gaseous InH2(OMe), name: dihydrido(methoxo)indium by ωB97M-V without VV10//ωB97X-D3(BJ) => μ 1.67 D
Y–Ag pair (neutral atoms, isolated), lowest electronic state located, positive if the negative end points away from Ag by scalar-relativistic r²SCAN => dipole moment at a separation of 0.7 Å -5.15 D, dipole moment at a separation of 0.8 Å -5.14 D, dipole moment at a separation of 0.9 Å -5.47 D, dipole moment at a separation of 1 Å -5.93 D, dipole moment at a separation of 1.1 Å -6.28 D, dipole moment at a separation of 1.2 Å -6.42 D
gaseous Mo(CO)5, name: pentacarbonylmolybdenum by ωB97M-V without VV10//ωB97X-D3(BJ) => μ 2.77 D
H–P pair (neutral atoms, isolated), lowest electronic state located, positive if the negative end points away from P by scalar-relativistic r²SCAN => dipole moment at a separation of 0.05 Å -0.23 D, dipole moment at a separation of 0.07 Å -0.41 D, dipole moment at a separation of 0.1 Å -0.63 D, dipole moment at a separation of 0.125 Å -0.74 D, dipole moment at a separation of 0.15 Å -0.79 D, dipole moment at a separation of 0.2 Å -0.78 D
gaseous WS2, name: tungsten disulfide by ωB97M-V without VV10//ωB97X-D3(BJ) (remark: a ground state's spin is unsure) => μ 3.37 D
gaseous Al(CF3)3 by PBE0-D3(BJ) => electric dipole moment 0.02 D, HOMO energy level -9.48 eV, theoretical E_gap (HOMO-LUMO) 6.51 eV, ZPE 107.2 kJ mol⁻¹, S⦵(298 K) 503 J/(mol K), harmonic wavenumber of the strongest infrared band 1098 1/cm
gaseous GeCl2(NMe2)2, name: dichlorobis(dimethylamino)germane by ωB97M-V without VV10//ωB97X-D3(BJ) => μ 2.39 D
gaseous Ga(NH2NH)(CH3)2 by ωB97X-D3(BJ) => dipole moment μ 1.37 D
gaseous RuOF, name: fluorooxoruthenium by ωB97M-V without VV10//ωB97X-D3(BJ) (remark: a ground state's spin is unsure) => μ 0.81 D
gaseous GaBr3(NH3) by PBE0-D3(BJ) => electric dipole moment 5.80 D, HOMO energy level -7.96 eV, theoretical E_gap (HOMO-LUMO) 6.57 eV, ZPE 109.8 kJ mol⁻¹, S⦵(298 K) 413 J/(mol K), harmonic wavenumber of the strongest infrared band 1250 1/cm
Co–Se pair (neutral atoms, isolated), lowest electronic state located, positive if the negative end points away from Se by scalar-relativistic r²SCAN => dipole moment at a separation of 0.6 Å 2.49 D, dipole moment at a separation of 0.7 Å 1.14 D, dipole moment at a separation of 0.8 Å -0.01 D, dipole moment at a separation of 0.9 Å -0.51 D, dipole moment at a separation of 1 Å 1.21 D, dipole moment at a separation of 1.1 Å 0.35 D
gaseous TiCp2(OMe)2 by PBE0-D3(BJ) => electric dipole moment 0.66 D, HOMO energy level -6.13 eV, theoretical E_gap (HOMO-LUMO) 4.96 eV, ZPE 667.0 kJ mol⁻¹, S⦵(298 K) 511 J/(mol K), harmonic wavenumber of the strongest infrared band 824 1/cm
Se–Br pair (neutral atoms, isolated), lowest electronic state located, positive if the negative end points away from Br by scalar-relativistic r²SCAN => dipole moment at a separation of 1.3 Å 1.21 D, dipole moment at a separation of 1.4 Å 1.23 D, dipole moment at a separation of 1.5 Å 1.22 D, dipole moment at a separation of 1.6 Å 1.16 D, dipole moment at a separation of 1.8 Å 0.92 D, dipole moment at a separation of 2 Å 0.52 D
gaseous Os2(C5HF6N2)2(CO)6 (C5HF6N2 has SMILES FC(F)(F)c1cc(C(F)(F)F)[n-]n1), from the crystal with space group P-421m, 2 formula units per primitive cell by rev-vdW-DF2 => dipole moment μ 1.15 D, lowest harmonic frequency 17 1/cm, average Os–C bond length 1.921 angstrom, average Os–N bond length 2.137 angstrom, mean bridged Os-Os distance 2.785 Å
gaseous SnH2(NH3), name: amminedihydridotin by ωB97M-V without VV10//ωB97X-D3(BJ) => μ 4.57 D
Al–Ir pair (neutral atoms, isolated), lowest electronic state located, positive if the negative end points away from Ir by scalar-relativistic r²SCAN => dipole moment at a separation of 2 Å -0.33 D